Simulation summary

monoclinic ordered AgGaTe0.5Se1.5 in #5
functional: r2SCAN+rVV10
total magnetic moment per atom: 0.00 μ_B/atom

triclinic Hf6Mn7Cd8 intermetallic in #2
functional: r2SCAN
total magnetic moment per atom: 0.46 μ_B/atom

hexagonal vanadium tungsten carbide (VW3C4) in #186
functional: PBEsol
total magnetic moment per atom: 0.00 μ_B/atom

Li2MoO4 in I-42d
functional: r2SCAN+U
total magnetic moment per atom: 0.00 μ_B/atom

monoclinic nickel hafnium sulfide (NiHf2S4) in #12
functional: r2SCAN
total magnetic moment per atom: 0.00 μ_B/atom

monoclinic gallium selenide (Ga7Se10) in #5
functional: r2SCAN+rVV10
total magnetic moment per atom: 0.00 μ_B/atom

rhombohedral GaGeS in #166
functional: optB86b-vdW
total magnetic moment per atom: 0.00 μ_B/atom

SnGe2S3 in Pnma
functional: r2SCAN+rVV10
total magnetic moment per atom: 0.00 μ_B/atom

delafossite CuCoO2 in R-3m
functional: r2SCAN
total magnetic moment per atom: 0.00 μ_B/atom

hexagonal zinc scandium nitride (ZnSc3N2) in #194
functional: r2SCAN
total magnetic moment per atom: 0.03 μ_B/atom

triclinic ordered GeSe0.75S0.25 in #2
functional: r2SCAN+rVV10
total magnetic moment per atom: 0.00 μ_B/atom

monoclinic technetium germanide (TcGe2) in #12
functional: r2SCAN
total magnetic moment per atom: 0.00 μ_B/atom

TaMoTe4 in Pmma
functional: r2SCAN+D4
total magnetic moment per atom: 0.00 μ_B/atom

monoclinic potassium lead gold iodide (K5Pb3AuI12) in #6
functional: r2SCAN
total magnetic moment per atom: 0.00 μ_B/atom

rhombohedral PbNdMgTaO6 in #146
functional: r2SCAN
remark: 4f moments left out
total magnetic moment per atom: 0.00 μ_B/atom

orthorhombic La2Te2S in #36
functional: r2SCANh
total magnetic moment per atom: 0.00 μ_B/atom

Ti5CuAl4 in P4/m
functional: r2SCAN
total magnetic moment per atom: 0.00 μ_B/atom

rhombohedral MgInAsTe in #160
functional: r2SCAN
total magnetic moment per atom: 0.00 μ_B/atom

BaZr6Ta2Sb4S24 in P-31m
functional: r2SCAN
total magnetic moment per atom: 0.00 μ_B/atom

trigonal HgB4Se4 in #164
functional: r2SCAN
total magnetic moment per atom: 0.00 μ_B/atom

Sm4Cd2PdPtO12 in P21/c
functional: r2SCAN
remark: 4f moments left out
total magnetic moment per atom: 0.00 μ_B/atom

tetragonal CuAu intermetallic in #141
functional: r2SCAN
total magnetic moment per atom: 0.00 μ_B/atom

Cr5Se8 in C2/m
functional: r2SCAN
remark: the magnetic order is undecided
total magnetic moment per atom: 1.15 μ_B/atom

tetragonal bismuth scandium selenide (BiScSe) in #129
functional: r2SCAN+rVV10
total magnetic moment per atom: 0.00 μ_B/atom

ScInS2 in P63/mmc
functional: HSE06
total magnetic moment per atom: 0.00 μ_B/atom

orthorhombic molybdenum gallium germanide (Mo3Ga2Ge4) in #43
functional: r2SCAN+rVV10
remark: the magnetic order is undecided
total magnetic moment per atom: 0.12 μ_B/atom

tetragonal ordered BeGe0.5Si0.5P2 in #121
functional: r2SCAN+rVV10
total magnetic moment per atom: 0.00 μ_B/atom

cubic sodium strontium antimonide (NaSrSb) in #216
functional: r2SCAN+rVV10
total magnetic moment per atom: 0.00 μ_B/atom

monoclinic Ba4Ga2HfTeO12 in #12
functional: r2SCAN
total magnetic moment per atom: 0.00 μ_B/atom

cubic manganese orthovanadate in #212
functional: r2SCAN+U
total magnetic moment per atom: 0.00 μ_B/atom

cubic NbHgZn6 intermetallic in #225
functional: r2SCAN+rVV10
total magnetic moment per atom: 0.00 μ_B/atom

trigonal tantalum zinc nitride (Ta2ZnN) in #164
functional: r2SCAN
total magnetic moment per atom: 0.00 μ_B/atom